DFT results

Crystal & System & Functional & Remark & Result \\
\hline
Si(100)-2×1 surface saturated with H–Si–Si–OH dimers, all oriented the same way within a row & Si atom (in Cl4Si2; bonded to Cl and Si, and to 2 O of the surface) of the adsorbed product of the step O-H* + O-Si(SiCl3)Cl2* → (O)2Si(SiCl3)Cl* + HCl (earlier: Si2Cl6 binds at O-H and loses Cl as HCl; SiCl3 = trichlorosilyl), at a coverage of 0.85/nm² & r2SCAN ΔSCF on r2SCAN+rVV10 geometries & not checked against measurements; the surface is metastable, as it has a lower form; the product may have lower forms & chemical shift ΔE$_b$ of the silicon 2p3/2 binding energy relative to silicon bonded to 3 chlorine atoms and to silicon in Si$_2$Cl$_6$ vapour -2.36 eV; Si 2p3/2 chemical shift in the initial-state approximation, referenced to silicon bonded to 3 Cl and one Si in the free Si$_2$Cl$_6$ molecule -1.23 eV; core-hole screening contribution to the Si 2p3/2 binding energy shift with respect to Si bound to 3 Cl and another Si in gaseous Si$_2$Cl$_6$ -1.13 eV \\
oxidation of Si(OH)$_3$-H at the Si-H bond by aqueous H$_2$O$_2$ in the presence of HCl & 3 additional explicit water molecules, 1 M preassociated etchant, stepwise oxidation & r2SCAN-D4/SMD//B3LYP-D4 & this method missed its lab check & effective activation Gibbs energy at 25 °C (maximum rise above the lowest preceding minimum, reactants included) 63.8 kJ/mol; log₁₀(k$_{TST}$/s⁻¹) per bond (25 °C, [preassociated etchant] = 1 M) 1.6 \\
amorphous mixed oxide of indium, gallium and zinc in the atomic proportions 3:2:1 & O atom (neighbours In at 2.04 Å (which has 5 O), In at 2.07 Å (4 O), In at 2.25 Å (4 O); 3.54 Å from the defect) at an O vacancy (charge 0; the missing O was bonded to 2 In and 1 Ga; nearest metals In at 1.8 Å, In at 2.3 Å, Ga at 2.6 Å, Ga at 3.0 Å and Ga at 3.3 Å), 1 eV line broadening, absolute energy scale set by the measured peak of ZnO & r2SCAN with a full core hole & such values missed their lab check; a learned potential made the glass; it may ionize in a larger cell & onset energy of the oxygen K-edge NEXAFS spectrum at the 0.25 Mb level 530.49 eV; centroid energy of the O K-edge absorption spectrum between 528 and 548 eV 538.16 eV; X-ray absorption peak energy E$_p$ (O K edge, 1st of 4 peaks) 532.0 eV; O K-edge absorption peak energy (2nd of 4 peaks) 536.8 eV; photon energy at the 3rd of 4 O K-edge absorption maxima 544.2 eV; photon energy of the 4th of 4 absorption maxima at the oxygen K edge 546.8 eV \\
B diffusion along the Σ5 (001) twist grain boundary in bcc Mo & - & RPBE & the same calculation in r2SCAN missed its lab check & Q along [310] (formation + migration) 1.77 eV; Q along [$\bar{1}$30] (formation + migration) 1.77 eV; minimum activation energy over directions, referenced to bulk diffusion 0.57 eV; effective boundary activation energy with segregation, Q$_{gb}$ + E$_{seg}$, minus the bulk activation energy (lowest-Q direction) -2.61 eV \\